Computed values

Task: estimate the harmonic transition-state theory on RPBE//rev-vdW-DF2 result for the reaction cyclo[C(CHCH)CH(O)CHCHCHCH]* + O* → cyclo[C(CHC)CH(O)CHCHCHCH]* + OH* on Ru(10-15).
Answer: common logarithm of the rate constant of the forward reaction in s⁻¹ per site, at 200 °C and unit coverages -1.0, common logarithm of the rate constant of the forward reaction in s⁻¹ per site, at 300 °C and unit coverages 1.5, common logarithm of the rate constant of the forward reaction in s⁻¹ per site, at 400 °C and unit coverages 3.2 and log₁₀(k_−1/s⁻¹), reverse step, per site with θ = 1 for each reacting adsorbate, T = 300 °C -2.6